Computed values

Crystal; Functional; Barrier height for holes going from BaCO3 to GaN [eV]; Barrier height for electrons going from GaN to BaCO3 [eV]
orthorhombic BaCO3 (101) grown on hexagonal GaN (11-20), fit 2; r2SCAN+rVV10 with HSE06 band edges; -1.64; 1.43